Simulation summary

According to GGA-PBEsol, Rh diffusion along the symmetric tilt grain boundary of hcp Ru with boundary plane (10-11) and tilt axis [1-210] (remark: the same calculation in r2SCAN missed its lab check) has an activation energy for migration of the Rh–vacancy pair on Ru sites along [1-210] of 1.99 eV and an activation energy for migration of the Rh–vacancy pair on Ru sites along [10-1-2] of 2.59 eV.